First-principles data

With HSE06, we obtain for a disordered solid solution of ZrxMo1−xS2 (x = 0.857) in P-3m1 a calculated band gap of 0.61 eV.

Calculations on a disordered solid solution of HfxZr1−xSiO4 (x = 0.5) in I4_1/amd with r2SCAN yield a mean nearest neighbour distances (Hf–O) of 2.19 Å and a mean nearest neighbour distances (Zr–O) of 2.20 Å.